Simulation summary

* potassium tetrabromogallate [R3c]: r2SCAN+rVV10 net magnetic moment μ 0.00 μB per atom
* Ni2GeTe [P3m1]: DFT-r2SCAN net magnetic moment μ 0.00 μB per atom
* Bi2GeMoO8 [P2_1/m]: DFT-r2SCAN net magnetic moment μ 0.00 μB per atom
* VW2B4 [Immm]: DFT-r2SCAN net magnetic moment μ 0.00 μB per atom
* HfZr2O6 [P4_2/nmc]: DFT-r2SCAN net magnetic moment μ 0.00 μB per atom
* BeIn15As15Se [Cm]: HSEsol net magnetic moment μ 0.00 μB per atom
* K2Ra2BaO4 [R-3m]: HSEsol net magnetic moment μ 0.00 μB per atom
* Ba2SmGaS5 [Ima2]: DFT-r2SCAN (remark: 4f moments left out) net magnetic moment μ 0.00 μB per atom
* ThZrO4 [P2/c]: DFT-r2SCAN net magnetic moment μ 0.00 μB per atom
* Dy3Ni7B2 [P63/mmc]: DFT-r2SCAN (remark: 4f moments left out) net magnetic moment μ 0.00 μB per atom [lab value: saturation moment per atom = 2.12 μB (4.2 K, at 7 T)]
* Pd43Se6 [Cmm2]: r2SCAN+rVV10 (remark: the magnetic order is undecided) net magnetic moment μ 0.21 μB per atom
* Sr8Ag3Te10 [P-3m1]: DFT-r2SCAN net magnetic moment μ 0.00 μB per atom
* AgNbO2F2 [Cmmm]: DFT-r2SCAN net magnetic moment μ 0.00 μB per atom
* Ni4Al3Si [P-3m1]: DFT-r2SCAN net magnetic moment μ 0.00 μB per atom
* Hf3WMo(PO4)6 [R3]: r2SCAN+U net magnetic moment μ 0.00 μB per atom
* CsAlSi2As4 [P2]: DFT-r2SCAN net magnetic moment μ 0.00 μB per atom